Simulation summary

- ReGaSi in P4/nmm: HSE06 computed direct gap Eg,dir 1.305 eV
- MgSc5Ir4 in P4/mmm, (110) surface, 4.4 Å film: r2SCAN surface energy γ 1.5 J/m^2
- CdHg3BeSTe4 in Pm: HSE06 hole eff. mass (directional harmonic avg.) 0.131 m_0, enthalpy of mixing ΔH_mix from the R3m end members Cd4BeSTe4 and Hg4BeSTe4 3.536 meV atom⁻¹
- Ru2Rh3Pt4 in C2/m, (100) facet, 10.9 Å thick: HSE06 computed VBM–CBM gap 0.0 eV
- LaScNi10 in Pmmm, V_Ni⁰ center (site 1 of 5), 24-atom supercell, referenced to the pure elements: PBEsol formation energy E_f 1.8 eV
- TiNbC2 in P4/mmm: PBEsol mean density of states in a window of roughly ±0.4 eV centred on EF 0.297 states/eV per atom
- CaAu2Al in R-3m: rev-vdW-DF2 mean density of states in a window of roughly ±0.2 eV centred on EF 0.447 states/eV per atom, mean Fermi velocity ⟨vF⟩ 7.916 10⁵ m/s
- Ta2VW3 in P4/mmm, (110) facet, 8.9 Å thick: r2SCAN average nearest-neighbor distance ⟨dNN⟩ 2.662 angstrom, film thickness t from the outermost nuclear positions 6.746 angstrom, min. internuclear distance 2.551 angstrom